Within scalar-relativistic r²SCAN, an isolated Si⁰–Cu⁰ atom pair (lowest state found, impact parameter b = 0, vs. E_cm) (remark: not checked against measurements) is found to have an internuclear separation at closest approach for E = 1000 eV of 0.4612 Å and an internuclear separation at closest approach for E = 3000 eV of 0.3077 Å.

an isolated He⁰–Hg⁰ atom pair (lowest state found, impact parameter b = 0, vs. E_cm) was studied in scalar-relativistic PBE0 (remark: not checked against measurements), where its internuclear separation at closest approach for E = 1 eV equals 1.974 Å, its internuclear separation at closest approach for E = 3 eV equals 1.609 Å, its internuclear separation at closest approach for E = 10 eV equals 1.246 Å, its internuclear separation at closest approach for E = 30 eV equals 0.961 Å, its internuclear separation at closest approach for E = 100 eV equals 0.690 Å and its internuclear separation at closest approach for E = 300 eV equals 0.4864 Å.

an isolated pair of neutral V and Y atoms (lowest electronic state found, head-on collision, by centre-of-mass energy) was studied in scalar-relativistic PBE0 (remark: not checked against measurements), where its internuclear separation at closest approach for E = 1 eV equals 1.811 Å, its internuclear separation at closest approach for E = 3 eV equals 1.683 Å, its internuclear separation at closest approach for E = 10 eV equals 1.493 Å, its internuclear separation at closest approach for E = 30 eV equals 1.284 Å, its internuclear separation at closest approach for E = 100 eV equals 1.032 Å and its internuclear separation at closest approach for E = 300 eV equals 0.805 Å.

an isolated Pd⁰–Hg⁰ atom pair (lowest state found, impact parameter b = 0, vs. E_cm) was studied in scalar-relativistic r²SCAN (remark: not checked against measurements), where its internuclear separation at closest approach for E = 1 eV equals 2.081 Å, its internuclear separation at closest approach for E = 3 eV equals 1.961 Å, its internuclear separation at closest approach for E = 10 eV equals 1.761 Å, its internuclear separation at closest approach for E = 30 eV equals 1.532 Å, its internuclear separation at closest approach for E = 100 eV equals 1.254 Å and its internuclear separation at closest approach for E = 300 eV equals 0.998 Å.

an isolated Co⁰–Cd⁰ atom pair (lowest state found, impact parameter b = 0, vs. E_cm) was studied in scalar-relativistic r²SCAN (remark: not checked against measurements), where its internuclear separation at closest approach for E = 300 eV equals 0.836 Å, its internuclear separation at closest approach for E = 1000 eV equals 0.610 Å and its internuclear separation at closest approach for E = 3000 eV equals 0.4376 Å.

Within scalar-relativistic r²SCAN, an isolated As⁰–In⁰ atom pair (lowest state found, impact parameter b = 0, vs. E_cm) (remark: not checked against measurements) is found to have an internuclear separation at closest approach for E = 1 eV of 1.958 Å, an internuclear separation at closest approach for E = 3 eV of 1.832 Å, an internuclear separation at closest approach for E = 10 eV of 1.624 Å, an internuclear separation at closest approach for E = 30 eV of 1.389 Å, an internuclear separation at closest approach for E = 100 eV of 1.122 Å and an internuclear separation at closest approach for E = 300 eV of 0.895 Å.

Within scalar-relativistic MP2, an isolated pair of neutral Zn and Mo atoms (lowest electronic state found, head-on collision, by centre-of-mass energy) (remark: not checked against measurements) is found to have an internuclear separation at closest approach for E = 1000 eV of 0.609 Å and an internuclear separation at closest approach for E = 3000 eV of 0.4329 Å.

an isolated Al⁰–P⁰ atom pair (lowest state found, impact parameter b = 0, vs. E_cm) was studied in scalar-relativistic LDA (remark: not checked against measurements), where its internuclear separation at closest approach for E = 1 eV equals 1.617 Å, its internuclear separation at closest approach for E = 3 eV equals 1.538 Å, its internuclear separation at closest approach for E = 10 eV equals 1.370 Å, its internuclear separation at closest approach for E = 30 eV equals 1.129 Å, its internuclear separation at closest approach for E = 100 eV equals 0.827 Å and its internuclear separation at closest approach for E = 300 eV equals 0.603 Å.

Within scalar-relativistic CCSD(T), an isolated Se⁰–Hf⁰ atom pair (lowest state found, impact parameter b = 0, vs. E_cm) (remark: not checked against measurements; lacks spin-orbit coupling, which matters here; less sure, as one determinant describes the pair poorly) is found to have an internuclear separation at closest approach for E = 100 eV of 1.148 Å.

Within scalar-relativistic MP2, an isolated Hg⁰–Bi⁰ atom pair (lowest state found, impact parameter b = 0, vs. E_cm) (remark: not checked against measurements) is found to have an internuclear separation at closest approach for E = 300 eV of 1.082 Å.

an isolated Mg⁰–Cl⁰ atom pair (lowest state found, impact parameter b = 0, vs. E_cm) was studied in scalar-relativistic PBE0 (remark: not checked against measurements), where its internuclear separation at closest approach for E = 1 eV equals 1.638 Å, its internuclear separation at closest approach for E = 3 eV equals 1.564 Å, its internuclear separation at closest approach for E = 10 eV equals 1.403 Å, its internuclear separation at closest approach for E = 30 eV equals 1.171 Å, its internuclear separation at closest approach for E = 100 eV equals 0.846 Å and its internuclear separation at closest approach for E = 300 eV equals 0.609 Å.

Within scalar-relativistic Hartree-Fock, an isolated pair of neutral C and F atoms (lowest electronic state found, head-on collision, by centre-of-mass energy) (remark: not checked against measurements) is found to have an internuclear separation at closest approach for E = 1000 eV of 0.2291 Å and an internuclear separation at closest approach for E = 3000 eV of 0.1255 Å.

an isolated pair of neutral Rh and Tl atoms (lowest electronic state found, head-on collision, by centre-of-mass energy) was studied in scalar-relativistic LDA (remark: not checked against measurements; lacks spin-orbit coupling, which matters here), where its internuclear separation at closest approach for E = 1 eV equals 1.917 Å, its internuclear separation at closest approach for E = 3 eV equals 1.851 Å, its internuclear separation at closest approach for E = 10 eV equals 1.703 Å, its internuclear separation at closest approach for E = 30 eV equals 1.506 Å and its internuclear separation at closest approach for E = 100 eV equals 1.245 Å.

Within scalar-relativistic PBE0, an isolated Be⁰–Se⁰ atom pair (lowest state found, impact parameter b = 0, vs. E_cm) (remark: not checked against measurements) is found to have an internuclear separation at closest approach for E = 1 eV of 1.429 Å, an internuclear separation at closest approach for E = 3 eV of 1.361 Å, an internuclear separation at closest approach for E = 10 eV of 1.211 Å, an internuclear separation at closest approach for E = 30 eV of 0.994 Å, an internuclear separation at closest approach for E = 100 eV of 0.715 Å and an internuclear separation at closest approach for E = 300 eV of 0.511 Å.

an isolated Be⁰–Br⁰ atom pair (lowest state found, impact parameter b = 0, vs. E_cm) was studied in scalar-relativistic MP2 (remark: not checked against measurements), where its internuclear separation at closest approach for E = 1 eV equals 1.432 Å, its internuclear separation at closest approach for E = 3 eV equals 1.368 Å, its internuclear separation at closest approach for E = 10 eV equals 1.224 Å, its internuclear separation at closest approach for E = 30 eV equals 1.020 Å, its internuclear separation at closest approach for E = 100 eV equals 0.738 Å and its internuclear separation at closest approach for E = 300 eV equals 0.519 Å.

Within scalar-relativistic PBE0, an isolated I⁰–Hg⁰ atom pair (lowest state found, impact parameter b = 0, vs. E_cm) (remark: not checked against measurements) is found to have an internuclear separation at closest approach for E = 1000 eV of 0.780 Å and an internuclear separation at closest approach for E = 3000 eV of 0.573 Å.

Within scalar-relativistic r²SCAN, an isolated Li⁰–Be⁰ atom pair (lowest state found, impact parameter b = 0, vs. E_cm) (remark: not checked against measurements) is found to have an internuclear separation at closest approach for E = 1000 eV of 0.1049 Å.

an isolated Co⁰–Rh⁰ atom pair (lowest state found, impact parameter b = 0, vs. E_cm) was studied in scalar-relativistic MP2 (remark: not checked against measurements; less sure, as one determinant describes the pair poorly; far from CCSD(T), as second order isn't enough), where its internuclear separation at closest approach for E = 1 eV equals 1.572 Å, its internuclear separation at closest approach for E = 3 eV equals 1.517 Å, its internuclear separation at closest approach for E = 10 eV equals 1.398 Å and its internuclear separation at closest approach for E = 30 eV equals 1.232 Å.

an isolated pair of neutral Be and Pt atoms (lowest electronic state found, head-on collision, by centre-of-mass energy) was studied in scalar-relativistic ωB97M-V (remark: not checked against measurements), where its internuclear separation at closest approach for E = 300 eV equals 0.588 Å, its internuclear separation at closest approach for E = 1000 eV equals 0.3937 Å and its internuclear separation at closest approach for E = 3000 eV equals 0.2522 Å.

Within scalar-relativistic MP2, an isolated Cl⁰–Pb⁰ atom pair (lowest state found, impact parameter b = 0, vs. E_cm) (remark: not checked against measurements; lacks spin-orbit coupling, which matters here) is found to have an internuclear separation at closest approach for E = 1 eV of 1.861 Å, an internuclear separation at closest approach for E = 3 eV of 1.790 Å, an internuclear separation at closest approach for E = 10 eV of 1.633 Å, an internuclear separation at closest approach for E = 30 eV of 1.415 Å and an internuclear separation at closest approach for E = 100 eV of 1.124 Å.

Within scalar-relativistic Hartree-Fock, an isolated Lu⁰–Au⁰ atom pair (lowest state found, impact parameter b = 0, vs. E_cm) (remark: not checked against measurements) is found to have an internuclear separation at closest approach for E = 1000 eV of 0.764 Å and an internuclear separation at closest approach for E = 3000 eV of 0.581 Å.

Within scalar-relativistic Hartree-Fock, an isolated Rb⁰–Sn⁰ atom pair (lowest state found, impact parameter b = 0, vs. E_cm) (remark: not checked against measurements) is found to have an internuclear separation at closest approach for E = 1 eV of 2.560 Å, an internuclear separation at closest approach for E = 3 eV of 2.325 Å, an internuclear separation at closest approach for E = 10 eV of 1.921 Å, an internuclear separation at closest approach for E = 30 eV of 1.570 Å, an internuclear separation at closest approach for E = 100 eV of 1.218 Å and an internuclear separation at closest approach for E = 300 eV of 0.939 Å.

Within scalar-relativistic MP2, an isolated O⁰–Mg⁰ atom pair (lowest state found, impact parameter b = 0, vs. E_cm) (remark: not checked against measurements) is found to have an internuclear separation at closest approach for E = 10 eV of 1.158 Å, an internuclear separation at closest approach for E = 30 eV of 0.961 Å, an internuclear separation at closest approach for E = 100 eV of 0.674 Å, an internuclear separation at closest approach for E = 300 eV of 0.4762 Å, an internuclear separation at closest approach for E = 1000 eV of 0.3029 Å and an internuclear separation at closest approach for E = 3000 eV of 0.1723 Å.

Within scalar-relativistic ωB97M-V, an isolated Br⁰–Hf⁰ atom pair (lowest state found, impact parameter b = 0, vs. E_cm) (remark: not checked against measurements; lacks spin-orbit coupling, which matters here) is found to have an internuclear separation at closest approach for E = 1 eV of 1.866 Å, an internuclear separation at closest approach for E = 3 eV of 1.802 Å, an internuclear separation at closest approach for E = 10 eV of 1.654 Å, an internuclear separation at closest approach for E = 30 eV of 1.444 Å and an internuclear separation at closest approach for E = 100 eV of 1.164 Å.

Within scalar-relativistic r²SCAN, an isolated Zn⁰–As⁰ atom pair (lowest state found, impact parameter b = 0, vs. E_cm) (remark: not checked against measurements) is found to have an internuclear separation at closest approach for E = 1 eV of 1.892 Å, an internuclear separation at closest approach for E = 3 eV of 1.728 Å, an internuclear separation at closest approach for E = 10 eV of 1.501 Å, an internuclear separation at closest approach for E = 30 eV of 1.262 Å, an internuclear separation at closest approach for E = 100 eV of 1.004 Å and an internuclear separation at closest approach for E = 300 eV of 0.797 Å.

Within scalar-relativistic r²SCAN, an isolated He⁰–Cd⁰ atom pair (lowest state found, impact parameter b = 0, vs. E_cm) (remark: not checked against measurements) is found to have an internuclear separation at closest approach for E = 1000 eV of 0.2785 Å and an internuclear separation at closest approach for E = 3000 eV of 0.157 Å.

an isolated pair of neutral Ni and Sb atoms (lowest electronic state found, head-on collision, by centre-of-mass energy) was studied in scalar-relativistic Hartree-Fock (remark: not checked against measurements), where its internuclear separation at closest approach for E = 3 eV equals 2.007 Å, its internuclear separation at closest approach for E = 10 eV equals 1.674 Å, its internuclear separation at closest approach for E = 30 eV equals 1.398 Å, its internuclear separation at closest approach for E = 100 eV equals 1.110 Å, its internuclear separation at closest approach for E = 300 eV equals 0.869 Å and its internuclear separation at closest approach for E = 1000 eV equals 0.624 Å.

Within scalar-relativistic MP2, an isolated C⁰–Pb⁰ atom pair (lowest state found, impact parameter b = 0, vs. E_cm) (remark: not checked against measurements) is found to have an internuclear separation at closest approach for E = 300 eV of 0.677 Å, an internuclear separation at closest approach for E = 1000 eV of 0.4648 Å and an internuclear separation at closest approach for E = 3000 eV of 0.3072 Å.

Within scalar-relativistic LDA, an isolated V⁰–Sb⁰ atom pair (lowest state found, impact parameter b = 0, vs. E_cm) (remark: not checked against measurements) is found to have an internuclear separation at closest approach for E = 1000 eV of 0.609 Å and an internuclear separation at closest approach for E = 3000 eV of 0.4271 Å.

Within scalar-relativistic ωB97M-V, an isolated pair of neutral Rb and In atoms (lowest electronic state found, head-on collision, by centre-of-mass energy) (remark: not checked against measurements) is found to have an internuclear separation at closest approach for E = 1000 eV of 0.683 Å and an internuclear separation at closest approach for E = 3000 eV of 0.4798 Å.

an isolated N⁰–Fe⁰ atom pair (lowest state found, impact parameter b = 0, vs. E_cm) was studied in scalar-relativistic r²SCAN (remark: not checked against measurements), where its internuclear separation at closest approach for E = 1000 eV equals 0.3561 Å and its internuclear separation at closest approach for E = 3000 eV equals 0.2211 Å.

an isolated pair of neutral H and Al atoms (lowest electronic state found, head-on collision, by centre-of-mass energy) was studied in scalar-relativistic CCSD(T) (remark: not checked against measurements), where its internuclear separation at closest approach for E = 1 eV equals 1.071 Å, its internuclear separation at closest approach for E = 3 eV equals 0.995 Å, its internuclear separation at closest approach for E = 10 eV equals 0.835 Å, its internuclear separation at closest approach for E = 30 eV equals 0.620 Å, its internuclear separation at closest approach for E = 100 eV equals 0.3639 Å and its internuclear separation at closest approach for E = 300 eV equals 0.212 Å.